DFT results

Within transition-state theory on optB88-vdW//r²SCAN+rVV10, the reaction Ru(cymene)(chd) → Ru(cymene)* + chd* (Ru(cymene)(chd) = (1,3-cyclohexadiene)(p-cymene)ruthenium) on bare Ru(0001) (1.01 nm² cell, gas at 10 Pa) (remark: r2SCAN+rVV10 missed its lab check on sticking probabilities; a higher saddle may lie on the way; crowded by its periodic images; the adsorbed molecule has a nearly broken bond) is found to have an Arrhenius activation energy at 250 °C, relative to the adsorbed state of 0.59 eV and a log10 k_fwd (k_fwd in s⁻¹, adsorbed reactant) at 250 °C of 7.0.
The reaction Si(OH)(OtBu)3 → C12H27O4Si* + H* (by O-H scission, opening one of the surface's Si-O bonds; Si(OH)(OtBu)3 = tris(tert-butoxy)(hydroxy)silane) on amorphous SiO2 with 4.1 OH per 100 Å² of surface (cell footprint 1.45 nm², gas pressure set to 10 Pa) was studied in transition-state theory on HSE06-D3(BJ)//r²SCAN+rVV10 (remark: r2SCAN+rVV10 missed its lab check on sticking probabilities; one patch of a glass that a learned potential made; the slab has a lower form), where its Arrhenius activation energy at 250 °C, relative to the adsorbed state equals 1.22 eV, its log10 k_fwd (k_fwd in s⁻¹, adsorbed reactant) at 250 °C equals 0.9, its log10 of the backward rate constant (s⁻¹) at 250 °C equals 2.0 and its log10 of the forward turnover frequency in s⁻¹ at 250 °C, neglecting the reverse reaction equals 0.0.
The reaction N-H* + PH2(tBu) → N-PH(tBu)* + H2 (PH2(tBu) = (tert-butyl)phosphine) on amorphous Si3N4 film surface with NH2 and NH site densities of 4.3 and 4.3 nm⁻², respectively (cell footprint 1.16 nm², gas pressure set to 10 Pa) was studied in transition-state theory on rev-vdW-DF2//r²SCAN+rVV10 (remark: this method missed its lab check on sticking probabilities; its edge-sharing tetrahedra may be unusually reactive; one patch of a glass that a learned potential made; the slab has a lower form; with estimated vibrations), where its Arrhenius activation energy at 250 °C, relative to the adsorbed state equals 2.05 eV, its log10 k_fwd (k_fwd in s⁻¹, adsorbed reactant) at 250 °C equals -8.9, its log10 of the backward rate constant (s⁻¹) at 250 °C equals -4.6 and its log10 of the reaction probability per impingement at T = 250 °C equals -21.7.
Within transition-state theory on r²SCAN+rVV10, the reaction O-H* + Ru(tmm)(CO)3 → O-Ru(CO)3(tmm·H)* (Ru(tmm)(CO)3 = tricarbonyl(trimethylenemethane)ruthenium) at a full inhibitor layer of aniline (bound by aniline + OH* → C6H6N* + H2O; 4.2 per nm²) on model native oxide of Cu: Cu2O(100), bridging OH coverage 5.6 per nm² (cell footprint 1.43 nm², gas pressure set to 10 Pa) (remark: not checked against measurements; from a constrained structure, not a true saddle; with estimated vibrations) is found to have an Arrhenius activation energy at 250 °C, relative to the adsorbed state of 3.93 eV, a log10(A / s⁻¹) for the reaction from the adsorbed state at 250 °C of 12.9, a log10 k_fwd (k_fwd in s⁻¹, adsorbed reactant) at 250 °C of -24.9 and a log10 of the reaction probability per impingement at T = 250 °C of -38.6.
Within transition-state theory on optB88-vdW//r²SCAN+rVV10, the reaction C5H7O2* + H2 → Hacac + H* at a full inhibitor layer of acetylacetone (enol) (bound by Hacac → C5H7O2* + ½ H2; 2.7 per nm²) on bare tungsten(110) (cell footprint 1.48 nm², gas pressure set to 10 Pa) (remark: r2SCAN+rVV10 missed its lab check on layers' densities and losses) is found to have an Arrhenius activation energy at 250 °C, relative to the adsorbed state of 0.61 eV, a log10 k_fwd (k_fwd in s⁻¹, adsorbed reactant) at 250 °C of 4.2, a log10 of the backward rate constant (s⁻¹) at 250 °C of 8.1, an Arrhenius activation energy for desorption of the gaseous product at 250 °C of 2.18 eV, a 250 °C desorption rate constant of the gaseous product, as log10(k/s⁻¹) of -0.4 and a log10 of the reaction probability per impingement at T = 250 °C of -16.7.
Within transition-state theory on rev-vdW-DF2//r²SCAN+rVV10, the reaction O-H* + MoO2Cl2 → O-MoO2Cl* + HCl at a full inhibitor layer of (dimethylamino)trimethylsilane (bound by SiMe3(NMe2) + H* → SiC3H9* + C2H7N; 2.7 per nm²) on amorphous WO3, OH coverage 4.1 nm⁻² (native WOx model) (cell footprint 1.46 nm², gas pressure set to 10 Pa) (remark: not checked against measurements; from a constrained structure, not a true saddle; one patch of a glass that a learned potential made; the products lie above the transition state; with estimated vibrations) is found to have an Arrhenius activation energy at 400 °C, relative to the adsorbed state of 1.44 eV, a log10 k_fwd (k_fwd in s⁻¹, adsorbed reactant) at 400 °C of 1.0 and a log10 of the reaction probability per impingement at T = 400 °C of -14.2.
The reaction HfCl4 → HfCl3* + Cl* at a full inhibitor layer of acetic acid (bound by AcOH + OH* → C2H3O2* + H2O; 6.7 per nm²) on amorphous HfO2 with 6.7 OH per 100 Å² of surface (cell footprint 1.19 nm², gas pressure set to 10 Pa) was studied in transition-state theory on r²SCAN+rVV10 (remark: not checked against measurements; from a constrained structure, not a true saddle; one patch of a glass that a learned potential made; other bonds change too; with estimated vibrations), where its Arrhenius activation energy at 250 °C, relative to the adsorbed state equals 4.21 eV, its log10(A / s⁻¹) for the reaction from the adsorbed state at 250 °C equals 13.1, its log10 k_fwd (k_fwd in s⁻¹, adsorbed reactant) at 250 °C equals -27.4 and its log10 of the reaction probability per impingement at T = 250 °C equals -31.9.
The reaction Ru(EtCp)(dmpd) → Ru(dmpd)* + EtCp* (Ru(EtCp)(dmpd) = (2,4-dimethylpentadienyl)(ethylcyclopentadienyl)ruthenium) at a full inhibitor layer of trimethoxy(propyl)silane (bound by Si(nPr)(OMe)3 → SiC5H13O2* + CH3O*; 1.7 per nm²) on bare TiN(100) (1.78 nm² cell, gas at 10 Pa) was studied in transition-state theory on rev-vdW-DF2//r²SCAN+rVV10 (remark: not checked against measurements; from a constrained structure, not a true saddle; its electronic state is in doubt; with estimated vibrations), where its Arrhenius activation energy at 250 °C, relative to the adsorbed state equals 3.39 eV, its log10 k_fwd (k_fwd in s⁻¹, adsorbed reactant) at 250 °C equals -18.8 and its log10 of the forward turnover frequency in s⁻¹ at 250 °C, neglecting the reverse reaction equals -29.3.
The reaction Hf(OtBu)4 → C16H35HfO4* + H* (by C-H scission; Hf(OtBu)4 = tetrakis(tert-butoxo)hafnium) at a full inhibitor layer of butylphosphonic acid (bound by BuPO3H2 → PC4H10O3* + ½ H2; 5.4 per nm²) on bare copper(111) (cell footprint 1.48 nm², gas pressure set to 10 Pa) was studied in transition-state theory on optB88-vdW//r²SCAN+rVV10 (remark: not checked against measurements; a surface atom is drawn up, over an unknown barrier; from a constrained structure, not a true saddle; with estimated vibrations), where its Arrhenius activation energy at 250 °C, relative to the adsorbed state equals 2.87 eV, its log10 k_fwd (k_fwd in s⁻¹, adsorbed reactant) at 250 °C equals -16.0 and its log10 of the reaction probability per impingement at T = 250 °C equals -29.1.
Within transition-state theory on rev-vdW-DF2//r²SCAN+rVV10, the reaction [C6H5S]* + MoCl5 → Cl* + [C6H5S]MoCl4 at a full inhibitor layer of benzenethiol (bound by PhSH + OH* → C6H5S* + H2O; 2.7 per nm²) on amorphous Al2O3 with 7.2 OH per 100 Å² of surface (cell footprint 1.11 nm², gas pressure set to 10 Pa) (remark: not checked against measurements; a higher saddle may lie on the way; a lower path may exist; from a constrained structure, not a true saddle; one patch of a glass that a learned potential made; the slab has a lower form; the top may be a constrained point on the way into the layer; with estimated vibrations) is found to have an Arrhenius activation energy at 400 °C, relative to the adsorbed state of 1.08 eV, a log10 k_fwd (k_fwd in s⁻¹, adsorbed reactant) at 400 °C of 7.0 and a log10 of the reaction probability per impingement at T = 400 °C of -2.0.
The reaction Mo(NtBu)2(NMe2)2 → Mo(NtBu)2(NMe2)* + NMe2* (Mo(NtBu)2(NMe2)2 = bis(tert-butylimido)bis(dimethylamido)molybdenum) at a full inhibitor layer of butanethiol (bound by BuSH → C4H9S* + ½ H2; 5.9 per nm²) on bare molybdenum(110) (cell footprint 1.54 nm², gas pressure set to 10 Pa) was studied in transition-state theory on optB88-vdW//r²SCAN+rVV10 (remark: not checked against measurements; a surface atom is drawn up, over an unknown barrier; from a constrained structure, not a true saddle; its electronic state is in doubt; the top may be a constrained point on the way into the layer; with estimated vibrations), where its Arrhenius activation energy at 250 °C, relative to the adsorbed state equals 7.64 eV, its log10 k_fwd (k_fwd in s⁻¹, adsorbed reactant) at 250 °C equals -64.1 and its log10 of the reaction probability per impingement at T = 250 °C equals -76.2.
The reaction C5H13O3Si* + H2 → C5H14O3Si + H* at a full inhibitor layer of trimethoxy(propyl)silane (bound by Si(nPr)(OMe)3 + H* → SiC5H13O2* + CH4O; 2.0 per nm²) on amorphous TiO2 with 4.1 OH per 100 Å² of surface (cell footprint 1.46 nm², gas pressure set to 10 Pa) was studied in transition-state theory on ωB97M-V//r²SCAN+rVV10 (remark: r2SCAN+rVV10 missed its lab check on layers' densities and losses; one patch of a glass that a learned potential made; with estimated vibrations), where its Arrhenius activation energy at 250 °C, relative to the adsorbed state equals 1.98 eV, its log10 k_fwd (k_fwd in s⁻¹, adsorbed reactant) at 250 °C equals -7.8, its log10 of the backward rate constant (s⁻¹) at 250 °C equals 11.6, its Arrhenius activation energy for desorption of the gaseous product at 250 °C equals 0.98 eV, its 250 °C desorption rate constant of the gaseous product, as log10(k/s⁻¹) equals 12.3 and its log10 of the reaction probability per impingement at T = 250 °C equals -21.7.
The reaction [C6H6N]* + Hf(NMe2)4 → NMe2* + [C6H6N]Hf(NMe2)3 (Hf(NMe2)4 = tetrakis(dimethylamido)hafnium) at a full inhibitor layer of aniline (bound by aniline + OH* → C6H6N* + H2O; 3.6 per nm²), less one molecule per cell, on wurtzite CoO(0001) with 5.7 bridging OH per nm² (a model of cobalt's native oxide) (1.40 nm² cell, gas at 10 Pa) was studied in transition-state theory on rev-vdW-DF2//r²SCAN+rVV10 (remark: not checked against measurements; a higher saddle may lie on the way; from a constrained structure, not a true saddle; the products lie above the transition state; the top may be a constrained point on the way into the layer; this method nearly closes the oxide's gap; with estimated vibrations), where its Arrhenius activation energy at 250 °C, relative to the adsorbed state equals 0.62 eV, its log10 k_fwd (k_fwd in s⁻¹, adsorbed reactant) at 250 °C equals 6.1 and its log10 of the reaction probability per impingement at T = 250 °C equals -6.0.